Simulation summary

Formula  Symmetry  Theory  Cohesive energy gain due to electron correlation [eV atom⁻¹]
NaCl-type magnesium selenide  -  derived from AFQMC on cohesion (with the RPA's size correction)  1.22
orthorhombic CsLi2Sb  Pmmn  derived from AFQMC on cohesion (with the RPA's size correction)  1.09
orthorhombic CaMgSi (calcium magnesium silicide)  Pnma  derived from AFQMC on cohesion (with the RPA's size correction)  1.31